Simulation summary

Q: What does r2SCAN with a full core hole give for an O atom (neighbours Ga at 1.89 Å (which has 4 O), Ga at 2.05 Å (5 O), In at 2.32 Å (5 O), In at 2.35 Å (5 O); 2.8 Å from the defect) at an O vacancy (charge 0; the missing O was bonded to 3 In and 1 Zn; nearest metals Zn at 1.6 Å, In at 1.6 Å, In at 2.3 Å, In at 2.5 Å and Ga at 3.6 Å) in amorphous InGaZnO<sub>4</sub> (a-InGaZnO<sub>4</sub>) (1 eV broadening, energy scale calibrated to ZnO's measured peak) (remark: such values missed their lab check; a learned potential made the glass)?
A: The O K-edge absorption threshold (taken at a cross-section of 0.25 Mb) is 531.72 eV, the center of gravity of the O K-edge absorption from 528 to 548 eV is 538.45 eV, the energy position of peak 1 of 2 in the O K-edge X-ray absorption near-edge structure is 535.1 eV and the O K-edge photoabsorption peak location (no. 2 of 2) is 537.8 eV.